Calculations on Au2HgSiS3Te [Cm] (+0.75% biaxial strain in the (001) plane) with rev-vdW-DF2 yield a calculated E$_{g}$ (direct) of 0.228 eV.

Calculations on TlGa3Al2As6 [P3m1] (on the lattice of TlGa3Al2P6) with r2SCAN (remark: without LO-TO splitting) yield a highest-frequency Γ mode without LO–TO splitting of 426 1/cm.

Calculations on CsRbS [F-43m] with PBEsol yield an isotropic shear modulus μ (Hill approximation) of 6.56 GPa, a Hill-averaged Young's modulus of 17.38 GPa, a single-crystal elastic constant C11 of 29.06 GPa, a single-crystal elastic constant C12 of 10.25 GPa and a single-crystal elastic constant C44 of 5.14 GPa.

With PET-OMat-S (machine-learned potential), we obtain for Li$_{2}$Ta$_{3}$ [I4/mmm] a bulk modulus B$_{0}$ of 50 GPa.

Calculations on CuLuNO [P4/mmm] with HSE06 (remark: without LO-TO splitting) yield a highest-frequency Γ mode without LO–TO splitting of 584 1/cm.

With HISS, we obtain for Ga$_{4}$BAs$_{3}$Sb$_{2}$ [R3m] (fixed Al$_{4}$BAs$_{3}$Sb$_{2}$ cell) a calculated E$_{g}$ of 0.00 eV.

With PET-OMat-S (machine-learned potential), we obtain for PtLa$_{2}$Ge [Amm2] an isotropic shear modulus μ (Hill approximation) of 21.76 GPa, a Hill-averaged Young's modulus of 59.00 GPa, a Poisson's ratio (Hill) of 0.355, an aggregate compressional wave velocity V$_{P}$ of 3.377 km/s, a polycrystalline transverse sound velocity of 1.599 km/s and a Debye temperature derived from elastic moduli of 179.4 K.

Calculations on Cu$_{3}$La$_{4}$Ge [Pmm2] with optB88-vdW yield an electronic density of states near the Fermi level (within about 0.4 eV) of 1.052 states/eV per atom.

Calculations on Sb$_{2}$B$_{3}$P$_{4}$As [R3m] with PET-MAD-S 1.6 (machine-learned potential) yield a heat of formation of 0.09 eV/atom.

With PBEsol, we obtain for MgCa$_{2}$TeS$_{2}$ [C2/c] a heat of formation of -1.70 eV/atom.

Calculations on greenockite (cadmium(II) sulfide) (uniaxially strained by -2.25% along [1-100], zero transverse strain) with HSE06 yield a lowest Γ-point phonon frequency excluding acoustic modes (imaginary reported as negative) of 42.91 1/cm.

With r2SCAN, we obtain for HfTi3Mo2Pt2 [I4mm] an average volume per atom of 16.2 Å3/atom.